Computed values

According to r2SCAN, SSc₆ [P3̄1m, #162] has a formation energy of -0.54 eV/atom.
At the PET-OMAD-S (machine-learned potential) level, BiS₄Tl₂Y [P1̄, #2] shows a formation energy of -0.83 eV/atom.
At the PBEsol level, Fe₃Ni [Pm3̄n, #223] shows a formation energy of 0.05 eV/atom.
According to RPA@r2SCAN, CuPdSc₂ [Fm3̄m, #225] has a formation energy of -0.60 eV/atom.
According to OFR2, Cu₂NbTi₃ [P4/mmm, #123] has a formation energy of 0.00 eV/atom.
According to TPSS, BaCs₂O₂ [P1̄, #2] (remark: doubtful: it includes the strain energy of another functional's geometry) has a formation energy of -1.58 eV/atom.
At the HSE06 level, Co₄Ni₂Pd₅Pt [P1, #1] (P1 order with 40% unlike pairs) (remark: doubtful: it includes the strain energy of another functional's geometry) shows a formation energy of -0.26 eV/atom.
At the HSE06 level, BiCsKLaS₄ [P2/m, #10] shows a formation energy of -1.42 eV/atom.